Calculated properties

r²SCAN gives interstitial F in cubic WN (Pm-3m) (F on the N site with the host atom pushed off it, p(F₂) = 1 bar, assuming no compound formation) (remark: not checked against measurements; the lowest interstitial has a host atom off its site, which may take a high barrier to reach; in the undisturbed crystal it would dissolve less, bind to vacancies much more strongly and perhaps move faster; beyond the dilute limit, so only a formal value) a log10 of the fluorine solubility (atoms per host atom) at 100 °C of 11.9, a log10 of the fluorine solubility (atoms per host atom) at 400 °C of 4.8 and a log10 of the fluorine solubility (atoms per host atom) at 800 °C of 1.6.
PBEsol on rescaled r2SCAN geometries predicts that interstitial F in TiAl (P4/mmm) (under 1 bar each of HF and H2, if no compound forms) (remark: not checked against measurements; run without spin, though r2SCAN would give the crystal moments) has a log10 of the fluorine solubility (atoms per host atom) at 100 °C of -16.2, a log10 of the fluorine solubility (atoms per host atom) at 400 °C of -11.1 and a log10 of the fluorine solubility (atoms per host atom) at 800 °C of -8.6.
RPBE on rescaled r2SCAN geometries predicts that interstitial F in cubic Ni₃Al (Pm-3m) (in equilibrium with F₂ at 1 bar, compound phases excluded) (remark: not checked against measurements; run without spin, though r2SCAN would give the crystal moments) has a log10 of the fluorine solubility (atoms per host atom) at 100 °C of -19.3, a log10 of the fluorine solubility (atoms per host atom) at 400 °C of -12.6 and a log10 of the fluorine solubility (atoms per host atom) at 800 °C of -9.5.
r2SCAN+rVV10 on rescaled r2SCAN geometries gives interstitial F in cubic W (Pm-3n) (in equilibrium with F₂ at 1 bar, compound phases excluded) (remark: not checked against measurements) a log10 of the fluorine solubility (atoms per host atom) at 100 °C of -31.0, a log10 of the fluorine solubility (atoms per host atom) at 400 °C of -19.2 and a log10 of the fluorine solubility (atoms per host atom) at 800 °C of -13.6.
r2SCAN+rVV10 on rescaled r2SCAN geometries predicts that interstitial F in hexagonal Pd₂Si (P-62m) (in equilibrium with F₂ at 1 bar, compound phases excluded) (remark: not checked against measurements; beyond the dilute limit, so only a formal value) has a log10 of the fluorine solubility (atoms per host atom) at 100 °C of 12.6, a log10 of the fluorine solubility (atoms per host atom) at 400 °C of 5.1 and a log10 of the fluorine solubility (atoms per host atom) at 800 °C of 1.7.
r2SCAN+rVV10 on rescaled r2SCAN geometries predicts that interstitial F in tetragonal NbAl₃ (I4/mmm) (P_HF = P_H₂ = 1 bar, solid solution only, compounds not considered) (remark: not checked against measurements) has a log10 of the fluorine solubility (atoms per host atom) at 100 °C of -31.4, a log10 of the fluorine solubility (atoms per host atom) at 400 °C of -19.3 and a log10 of the fluorine solubility (atoms per host atom) at 800 °C of -13.7.
PBEsol on rescaled r2SCAN geometries gives interstitial F in cubic Ni₃Si (Pm-3m) (P_HF = P_H₂ = 1 bar, solid solution only, compounds not considered) (remark: not checked against measurements) a log10 of the fluorine solubility (atoms per host atom) at 100 °C of -68.4, a log10 of the fluorine solubility (atoms per host atom) at 400 °C of -40.0 and a log10 of the fluorine solubility (atoms per host atom) at 800 °C of -26.7.
r2SCAN+rVV10 on rescaled r2SCAN geometries predicts that interstitial F in IrO2 (P42/mnm) (under 1 bar of F2, if no compound forms) (remark: not checked against measurements) has a log10 of the fluorine solubility (atoms per host atom) at 100 °C of -27.7, a log10 of the fluorine solubility (atoms per host atom) at 400 °C of -17.3 and a log10 of the fluorine solubility (atoms per host atom) at 800 °C of -12.5.
PBEsol on rescaled r2SCAN geometries predicts that interstitial F in cubic Al₃Sc (Pm-3m) (in equilibrium with F₂ at 1 bar, compound phases excluded) (remark: not checked against measurements; beyond the dilute limit, so only a formal value) has a log10 of the fluorine solubility (atoms per host atom) at 100 °C of 21.6, a log10 of the fluorine solubility (atoms per host atom) at 400 °C of 10.3 and a log10 of the fluorine solubility (atoms per host atom) at 800 °C of 5.3.
PBEsol on rescaled r2SCAN geometries predicts that F trapped at a vacancy in cubic Al (Fm-3m) (equilibrium vacancies, 1 bar HF + 1 bar H₂, compound formation excluded) (remark: not checked against measurements) has a log10 of the fluorine solubility (atoms per host atom) at 100 °C of -9.0, a log10 of the fluorine solubility (atoms per host atom) at 400 °C of -6.5 and a log10 of the fluorine solubility (atoms per host atom) at 800 °C of -5.3.
RPBE on rescaled r2SCAN geometries predicts that interstitial F in RuSi (Pm-3m) (under 1 bar of F2, if no compound forms) (remark: not checked against measurements) has a log10 of the fluorine solubility (atoms per host atom) at 100 °C of -40.5, a log10 of the fluorine solubility (atoms per host atom) at 400 °C of -24.2 and a log10 of the fluorine solubility (atoms per host atom) at 800 °C of -16.7.
r2SCAN+rVV10 on rescaled r2SCAN geometries gives interstitial F in cubic Ag (Fm-3m) (in equilibrium with F₂ at 1 bar, compound phases excluded) (remark: not checked against measurements; beyond the dilute limit, so only a formal value) a log10 of the fluorine solubility (atoms per host atom) at 100 °C of 12.7, a log10 of the fluorine solubility (atoms per host atom) at 400 °C of 5.2 and a log10 of the fluorine solubility (atoms per host atom) at 800 °C of 1.9.
PBEsol on rescaled r2SCAN geometries predicts that interstitial F in tetragonal Ti₂N (P4₂/mnm) (P_HF = P_H₂ = 1 bar, solid solution only, compounds not considered) (remark: not checked against measurements) has a log10 of the fluorine solubility (atoms per host atom) at 100 °C of -7.8, a log10 of the fluorine solubility (atoms per host atom) at 400 °C of -6.3 and a log10 of the fluorine solubility (atoms per host atom) at 800 °C of -5.5.
RPBE on rescaled r2SCAN geometries gives interstitial F in Pt (Fm-3m) (under 1 bar each of HF and H2, if no compound forms) (remark: not checked against measurements; run without spin, though r2SCAN would give the crystal moments) a log10 of the fluorine solubility (atoms per host atom) at 100 °C of -75.6, a log10 of the fluorine solubility (atoms per host atom) at 400 °C of -43.8 and a log10 of the fluorine solubility (atoms per host atom) at 800 °C of -29.0.
RPBE on rescaled r2SCAN geometries predicts that interstitial F in hexagonal Ru (P6₃/mmc) (P_HF = P_H₂ = 1 bar, solid solution only, compounds not considered) (remark: not checked against measurements) has a log10 of the fluorine solubility (atoms per host atom) at 100 °C of -89.6, a log10 of the fluorine solubility (atoms per host atom) at 400 °C of -51.8 and a log10 of the fluorine solubility (atoms per host atom) at 800 °C of -34.2.
PBEsol on rescaled r2SCAN geometries predicts that interstitial F in cubic CoSi (P2₁3) (in equilibrium with F₂ at 1 bar, compound phases excluded) (remark: not checked against measurements) has a log10 of the fluorine solubility (atoms per host atom) at 100 °C of -43.3, a log10 of the fluorine solubility (atoms per host atom) at 400 °C of -25.9 and a log10 of the fluorine solubility (atoms per host atom) at 800 °C of -17.8.
RPBE on rescaled r2SCAN geometries gives interstitial F in TiAl3 (I4/mmm) (under 1 bar each of HF and H2, if no compound forms) (remark: not checked against measurements) a log10 of the fluorine solubility (atoms per host atom) at 100 °C of -26.8, a log10 of the fluorine solubility (atoms per host atom) at 400 °C of -16.7 and a log10 of the fluorine solubility (atoms per host atom) at 800 °C of -12.0.
PBEsol on rescaled r2SCAN geometries predicts that interstitial F in Ir (Fm-3m) (under 1 bar of F2, if no compound forms) (remark: not checked against measurements) has a log10 of the fluorine solubility (atoms per host atom) at 100 °C of -67.2, a log10 of the fluorine solubility (atoms per host atom) at 400 °C of -39.2 and a log10 of the fluorine solubility (atoms per host atom) at 800 °C of -26.2.
RPBE on rescaled r2SCAN geometries predicts that interstitial F in cubic CoAl (Pm-3m) (in equilibrium with F₂ at 1 bar, compound phases excluded) (remark: not checked against measurements; run without spin, though r2SCAN would give the crystal moments) has a log10 of the fluorine solubility (atoms per host atom) at 100 °C of -24.8, a log10 of the fluorine solubility (atoms per host atom) at 400 °C of -15.4 and a log10 of the fluorine solubility (atoms per host atom) at 800 °C of -11.0.
PBEsol on rescaled r2SCAN geometries gives interstitial F in orthorhombic TiSi (Pnma) (P_HF = P_H₂ = 1 bar, solid solution only, compounds not considered) (remark: not checked against measurements) a log10 of the fluorine solubility (atoms per host atom) at 100 °C of -36.5, a log10 of the fluorine solubility (atoms per host atom) at 400 °C of -22.5 and a log10 of the fluorine solubility (atoms per host atom) at 800 °C of -15.9.
r²SCAN gives F trapped at a vacancy in Rh (Fm-3m) (vacancies in equilibrium, under 1 bar of F2, if no compound forms) (remark: not checked against measurements) a log10 of the fluorine solubility (atoms per host atom) at 100 °C of -14.8, a log10 of the fluorine solubility (atoms per host atom) at 400 °C of -9.1 and a log10 of the fluorine solubility (atoms per host atom) at 800 °C of -6.5.
r2SCAN+rVV10 on rescaled r2SCAN geometries predicts that interstitial F in orthorhombic Ni₂Si (Pnma) (P_HF = P_H₂ = 1 bar, solid solution only, compounds not considered) (remark: not checked against measurements) has a log10 of the fluorine solubility (atoms per host atom) at 100 °C of -56.1, a log10 of the fluorine solubility (atoms per host atom) at 400 °C of -33.2 and a log10 of the fluorine solubility (atoms per host atom) at 800 °C of -22.5.
PBEsol on rescaled r2SCAN geometries predicts that F trapped at a vacancy in cubic Ta (Im-3m) (equilibrium vacancies, 1 bar F₂, compound formation excluded) (remark: not checked against measurements) has a log10 of the fluorine solubility (atoms per host atom) at 800 °C of -2.2.
RPBE on rescaled r2SCAN geometries gives interstitial F in TaN (P-6m2) (under 1 bar of F2, if no compound forms) (remark: not checked against measurements) a log10 of the fluorine solubility (atoms per host atom) at 100 °C of -26.7, a log10 of the fluorine solubility (atoms per host atom) at 400 °C of -17.1 and a log10 of the fluorine solubility (atoms per host atom) at 800 °C of -12.7.